ErNbS4 (I-4m2, #119) by r2SCAN (remark: doubtful: it includes the strain energy of another functional's geometry) → ΔEf -1.38 eV atom⁻¹
GeSiN2O (Cm, #8), uniaxial strain ε = -3% along [010] by PBE → atomic volume 13.0 Å³ per atom
NdCo2PbSn (P4/nmm, #129) by PBE → atomic volume 20.8 Å³ per atom
AlB3P4 (C2/m, #12) by LDA (remark: doubtful: it includes the strain energy of another functional's geometry) → ΔEf 0.07 eV atom⁻¹
CdSnS3 (R32, #155) by PBEsol (remark: doubtful: the k-mesh, or the interpolation on it, may be too coarse) → average DOS within approximately ±0.2 eV of the Fermi level 0.017 states/eV per atom
W2MoReS8 (Pm, #6) by PBE+D3(BJ) → ΔEf -0.74 eV atom⁻¹
L12 LaPd3 (Pm-3m, #221) by r2SCAN (remark: doubtful) → average DOS within approximately ±0.2 eV of the Fermi level 0.233 states/eV per atom
Lu2YN3 (Immm, #71) by SevenNet-0 (machine-learned potential) → atomic volume 13.9 Å³ per atom
K2NaYF6 double perovskite by revPBE → effective mass of electrons 0.59 m_0
CoCu (Pm-3m) by LDA (remark: doubtful: it includes the strain energy of another functional's geometry) → ΔEf 0.28 eV atom⁻¹
Mg3ZnO4 (R-3m, #166), uniaxial strain ∥ [0001]: +1%, transverse dimensions constant by rigid-ion Morse (force field) → E(ε) − E(0) 0.956 meV per atom, axial stress under uniaxial loading (tensile positive) 3.196 GPa
Mn6FePtN2 (P4/mmm, #123) by PBE (remark: doubtful) → density 8.859 g cm⁻³, average nearest-neighbor distance 2.071 Å, unit-cell parameter a 3.851 Å, c 7.693 Å, ⟨dNN⟩ (Fe site, 12-fold coordination) 2.637 Å